Simulation summary

TASK gives Sr$_{2}$H$_{3}$NO$_{6}$ in P$\bar{6}$2m (remark: doubtful: the differences between the cells may be largely numerical noise or rounding) a hole mass (harmonic mean over directions) of 4.493 m_e.